Simulation summary

A substitutional Cu atom in C (carbon) (Fd-3m, no. 227) (charge +1, spin 1, about C3v symmetry, nucleus: C with 4 C at 1.52 to 1.55 Å, 3.92 Å from the atom with the most spin, mean of 6 alike) was studied in r2SCAN on HSE06 geometries, where its Voronoi atomic spin population ρ equals 0.036 electrons.